DFT results

crystal; symmetry; case; theory; result
Sb4SeTe5; #10; 2D sheet, thickness 1 layer; HSE06+D3(BJ); electron affinity (EA) 4.25 eV
SnSi5CGe5; #25; neutral point defect V_Si (site 2 of 5), cell size N_atoms = 48; HSEsol; DOS near E_F (about ±0.4 eV) 0.138 states/eV per atom
LaCoNi; P-6m2; neutral Co-on-La antisite, 24-atom cell; DFT (PBEsol); "DOS near E_F (about ±0.4 eV) 1.303 states/eV per atom; electron spin polarization in an energy window around E_F -27.65 %; total spin magnetic moment of the cell 4.898 μ_B; maximum local spin moment 2.005 μ_B"
CoTiSi4; #166; -; HSE06 hybrid DFT; DOS near E_F (about ±0.4 eV) 0.235 states/eV per atom